Simulation summary

Compound  Space group  Method  Result
Sr3RhAg  P2_1/c  r²SCAN  average volume of strontium atoms by Bader partitioning 25.3 Å3; average volume of rhodium atoms by Bader partitioning 43.5 Å3; average volume of silver atoms by Bader partitioning 46.9 Å3
Ca2FeSi2  C2/m  r²SCAN  average volume of calcium atoms by Bader partitioning 14.3 Å3; average volume of iron atoms by Bader partitioning 17.4 Å3; average volume of silicon atoms by Bader partitioning 28.7 Å3
YNi3Al9  R32  r²SCAN  average volume of yttrium atoms by Bader partitioning 15.3 Å3; average volume of nickel atoms by Bader partitioning 29.5 Å3; average volume of aluminum atoms by Bader partitioning 11.1 Å3
BaLaAgS3  Pnma  r2SCAN+rVV10  average volume of silver atoms by Bader partitioning 19.1 Å3; average volume of barium atoms by Bader partitioning 25.7 Å3; average volume of lanthanum atoms by Bader partitioning 21.4 Å3; average volume of sulfur atoms by Bader partitioning 27.8 Å3
Y2Cu2Zn  Immm  r²SCAN  average volume of yttrium atoms by Bader partitioning 17.1 Å3; average volume of copper atoms by Bader partitioning 20.9 Å3; average volume of zinc atoms by Bader partitioning 21.8 Å3
zirconium(IV) molybdate (ZrMo2O8)  P-3m1  r2SCAN+rVV10  average volume of zirconium atoms by Bader partitioning 10.2 Å3; average volume of molybdenum atoms by Bader partitioning 10.9 Å3; average volume of oxygen atoms by Bader partitioning 17.0 Å3
HfMoCr4  F-43m  r²SCAN  average volume of hafnium atoms by Bader partitioning 13.1 Å3; average volume of molybdenum atoms by Bader partitioning 17.5 Å3; average volume of chromium atoms by Bader partitioning 13.0 Å3
YZn2Ga3  P-1  r²SCAN  average volume of yttrium atoms by Bader partitioning 17.2 Å3; average volume of zinc atoms by Bader partitioning 17.0 Å3; average volume of gallium atoms by Bader partitioning 20.0 Å3
La2MnRh4As3  P-4m2  r²SCAN  average volume of lanthanum atoms by Bader partitioning 20.6 Å3; average volume of manganese atoms by Bader partitioning 12.5 Å3; average volume of rhodium atoms by Bader partitioning 19.1 Å3; average volume of arsenic atoms by Bader partitioning 18.2 Å3
Na3YbF7  Cm  r²SCAN  average volume of sodium atoms by Bader partitioning 8.4 Å3; average volume of ytterbium atoms by Bader partitioning 11.1 Å3; average volume of fluorine atoms by Bader partitioning 16.0 Å3
CuAs4S3Cl  Pbcm  r2SCAN+rVV10  average volume of copper atoms by Bader partitioning 13.9 Å3; average volume of arsenic atoms by Bader partitioning 24.2 Å3; average volume of sulfur atoms by Bader partitioning 25.9 Å3; average volume of chlorine atoms by Bader partitioning 27.1 Å3
La2In2Si  Cmcm  r²SCAN  average volume of lanthanum atoms by Bader partitioning 26.1 Å3; average volume of indium atoms by Bader partitioning 29.1 Å3; average volume of silicon atoms by Bader partitioning 31.3 Å3